Computed values

1. hexafluoroacetylacetone (enol) adsorbed on fluorinated monoclinic HfO2(001), with 7.6 bridging F per nm², coverage 0.95 per nm², reacted: split into C5HO2F6 (on Hf) and H (on O), 1 O-H bond opened: r²SCAN+rVV10 (remark: not checked against measurements; one of several forms of this termination; the surface is metastable, as it has a lower form; other products may be lower) reactive adsorption energy relative to the gas-phase molecule (negative = exothermic) -1.77 eV
2. XeF$_2$ on mono-H-terminated Si(100)-(2×1), both dimer atoms carrying one H each, coverage 0.85 per nm², reacted: split into Xe (unbound) and 2 × F (on Si), 2 Xe-F bonds opened: rev-vdW-DF2//r²SCAN+rVV10 (remark: not checked against measurements; other products may be lower) reactive adsorption energy relative to the gas-phase molecule (negative = exothermic) -6.13 eV
3. OH adsorbed on α-cristobalite SiO2(101) with 2.4 OSiMe3 and 2.4 OH per nm², coverage 0.61 per nm², reacted: OH2 (with H from the surface, unbound): HSE06-D3//r²SCAN+rVV10 (remark: not checked against measurements; one of several forms of this termination; other products may be lower) reactive adsorption energy relative to the gas-phase molecule (negative = exothermic) -1.41 eV
4. SiH$_4$ on the unhydroxylated clean wz-ZnO(10-10) surface, coverage 0.75 per nm², reacted: split into SiH3 (on O) and H (on Zn), 1 Si-H bond opened: ωB97M-V//r²SCAN+rVV10 (remark: not checked against measurements; other products may be lower) reactive adsorption energy relative to the gas-phase molecule (negative = exothermic) -1.69 eV